crystal; case; method; change in the cation's energy on relaxing from the neutral's geometry [eV]; change in the anion's energy on relaxing from the neutral's geometry [eV]
gaseous ScCl2(OiPr); name: dichloro(isopropoxo)scandium; ωB97M-V//ωB97X-D3(BJ); -0.75; -0.26